First-principles data

Calculations on RuTi (Pm-3m) (on the lattice of RuAl) with r²SCAN yield an intrinsic resistivity at 300 K of 4.0 micro-ohm cm.